Computed values

Y$_{2}$CuO$_{4}$ in Cmce, (110) slab, film thickness 4.9 Å / HISS / average DOS within approximately ±0.2 eV of the Fermi level 0.173 states/eV per atom
Hf$_{3}$Zr$_{2}$N$_{4}$ in C2/m, $\mathrm{C_{N}}$ defect (next to 5 Hf and 1 Zr), 12.5% C substitution / r²SCAN / average DOS within approximately ±0.4 eV of the Fermi level 0.370 states/eV per atom
CaBiS$_{2}$Br in C2/m, $\mathrm{O_{S}}$ defect (4-fold site), on 1 of 12 sublattice sites / HSE06 / substitutional energy -0.92 eV
AgCu3 in P4/mmm / PBEsol / mean atomic volume 12.7 Å3/atom
Tl$_{2}$Te$_{3}$ in C2/c, (010) slab, film thickness 9.7 Å / PBEsol / surface energy 0.25 J/m²
NaScIn$_{2}$Cl$_{6}$ in R3, $\mathrm{Te_{Cl}}$ defect (next to 1 Na and 1 Sc), on 1 of 18 sublattice sites / r²SCAN / theoretical largest spacing between adjacent energy levels near the Fermi level 1.466 eV / theoretical highest occupied to lowest unoccupied eigenvalue gap 0.000 eV
Ba$_{2}$Lu$_{2}$O$_{5}$ in Ima2, neutral $\mathrm{v_{O}}$ defect (site 3 of 3), 36-site supercell, all Δμ = 0 relative to the elemental phases / r²SCAN / formation energy E$_{f}$ 6.15 eV
KIrF6 in R-3m, (11-20) surface, 11.4 Å film / HISS / E$_{vac}$ − E$_{CBM}$ 7.00 eV